Computed values

RPBE predicts that Re diffusion along the coincidence interface of Mo(110) with β-Si3N4(0001) (matched at 15:2 surface cells, rotated by 19.5°, Si3N4 strained by 3.6% and 1.5%) (remark: the same calculation in r2SCAN missed its lab check; an idealized interface) has a relative stability of substitutional Re (energy above the lowest-energy Re state there) of 0.00 eV, an energy of the Re_Mo–V_Mo pair relative to the most stable Re state there of 0.84 eV and a relative energy of the Re interstitial or interstitialcy, referenced to the most stable Re state there of 1.08 eV. DFT-PBEsol gives grain boundary diffusion of Re in bcc Mo along the Σ5(310)[001] symmetric tilt boundary (remark: the same calculation in r2SCAN missed its lab check) a relative stability of substitutional Re (energy above the lowest-energy Re state there) of 0.00 eV and a relative energy of the Re interstitial or interstitialcy, referenced to the most stable Re state there of 1.83 eV.